Li5SnAs3 (space group C2/c) by r2SCAN → interband imaginary permittivity ε″ at 3 eV 5.0, interband imaginary permittivity ε″ at 5 eV 10